Computed values

Within r²SCAN ΔSCF on r²SCAN+rVV10 geometries, a surface Si atom (bonded to Si and 2 Ge, and to F of the adsorbate; 0.4 Å below the adsorbate-free surface's top heavy atom; one of 2 alike) beside reacted XeF2 (split into Xe (with no bond to the surface) and 2 × F (on Si)) on bare Si<sub>0.5</sub>Ge<sub>0.5</sub>(100) in the p(2×2) buckled-dimer reconstruction (surface coverage 0.82 nm⁻²) (remark: its lab check passed, but had no case like this; one random arrangement of the alloy; other products may be lower) is found to have a core-level Si 2p3/2 binding energy (from the vacuum level of the adsorbate-free surface, calibrated to one measured line) of 104.98 eV, a core-level Si 2p3/2 binding-energy shift (relative to the substrate's own line) of 0.77 eV, an initial-state part of the Si 2p3/2 shift (relative to the substrate's own line) of 0.45 eV and a final-state (screening) part of the Si 2p3/2 shift (relative to the substrate's own line) of 0.32 eV.

Within HSE06 ΔSCF on r²SCAN+rVV10 geometries, a surface Si atom (bonded to 3 Si, and to Ni of the adsorbate; 1.3 Å below the adsorbate-free surface's top heavy atom; one of 2 alike) beside the adsorbed product of the step Si-H* + NiCp2 → Si-Ni(C5H5)* + CpH on H/Si(100)-(2×1) (1 ML, one H per dimer atom) (surface coverage 0.85 nm⁻²) (remark: its lab check passed, but had no case like this; the product may have lower forms) is found to have a core-level Si 2p3/2 binding energy (from the vacuum level of the adsorbate-free surface, calibrated to one measured line) of 103.93 eV and a core-level Si 2p3/2 binding-energy shift (relative to the substrate's own line) of 0.02 eV.

Within PBEsol ΔSCF on r²SCAN+rVV10 geometries, a Si atom (in C4H11O3Si; bonded to 3 O, and to 2 O of the surface) of the adsorbed product of the step O-Si(OEt)3* + H2O → O-Si(OH)(OEt)2* + EtOH (earlier: Si(OEt)4 binds at O-H and loses OEt as EtOH) on hydroxylated monoclinic HfO2(-111), with 2.3 terminal OH and 2.3 bridging OH per nm² (coverage 0.76 per nm²) (remark: its lab check passed, but had no case like this; the product may have lower forms) is found to have a core-level Si 2p3/2 binding energy (from the vacuum level of the adsorbate-free surface, calibrated to one measured line) of 107.04 eV.

A surface Si atom (bonded to 3 N, and to N of the adsorbate; 0.2 Å below the adsorbate-free surface's top heavy atom; Si-N 1.73 to 1.76 Å, Si-adsorbate N 1.74 Å) beside intact adsorbed SiH2(NHtBu)2 on bare β-Si3N4(0001) (coverage 0.67 per nm²) was studied in HSE06 ΔSCF on r²SCAN+rVV10 geometries (remark: its lab check passed, but had no case like this; the surface is metastable, as it has a lower form; partly dissociated, with a bond stretched by over 18%; at best metastable, as a reacted form is lower), where its core-level Si 2p3/2 binding energy (from the vacuum level of the adsorbate-free surface, calibrated to one measured line) equals 107.36 eV and its core-level Si 2p3/2 binding-energy shift (relative to the substrate's own line) equals 0.55 eV.

A surface Si atom (bonded to 4 Ni and Si, and to Ru of the adsorbate; 0.2 Å above the adsorbate-free surface's top heavy atom; one of 2 alike) beside intact adsorbed RuCp2 on clean NiSi(010) slab (Miller indices referred to the Pnma cell with b shortest) (surface coverage 0.89 nm⁻²) was studied in r²SCAN ΔSCF on r²SCAN+rVV10 geometries (remark: its lab check passed, but had no case like this; the thin slab distorts; the surface is metastable, as it has a lower form; partly dissociated, with a bond stretched by over 18%), where its core-level Si 2p3/2 binding energy (from the Fermi level, calibrated to one measured line) equals 99.10 eV, its core-level Si 2p3/2 binding-energy shift (relative to the substrate's own line) equals -0.47 eV, its initial-state part of the Si 2p3/2 shift (relative to the substrate's own line) equals -0.44 eV and its final-state (screening) part of the Si 2p3/2 shift (relative to the substrate's own line) equals -0.03 eV.